DFT results

LDA gives the (001) surface plane of RuCoGeSi [P2$_{1}$] (t$_{film}$ = 4.7 Å) a work function of 4.9 eV.